Computed values

## Rb2NpI4Br2 (C2/m)
r²SCAN+rVV10 results
electron effective mass at 4° from the c axis: 4.1 m₀
b-axis electron effective mass: 4.7 m₀
me* (4° from a*): 8.4 m₀

## InPO3 (P-421c)
r²SCAN+rVV10 results
electron effective mass in the ab plane: 0.90 m₀
c-axis electron effective mass: 0.53 m₀

## potassium cadmium zinc telluride K2CdZn2Te4 (C2/m, #12)
r²SCAN+rVV10 results
b-axis electron effective mass: 0.32 m₀
electron effective mass at 7° from the c axis: 0.68 m₀
me* (7° from a*): 3.3 m₀

## cesium silver niobium selenide Cs2AgNbSe4 (Fddd, #70)
r²SCAN+rVV10 results
electron effective mass me* along the a direction: 1.9 m₀
b-axis electron effective mass: 4.2 m₀
c-axis electron effective mass: 6.3 m₀